DFT results

orthorhombic B4Fe, (010) surface plane, 10.5 Å thick layer / PBEsol / mean density of states in a window of roughly ±0.2 eV centred on EF: 0.309 states/eV per atom
rhombohedral Al3As4GaIn4Sb4 (R3m) / PBE / formation energy from the elements: -0.22 eV/atom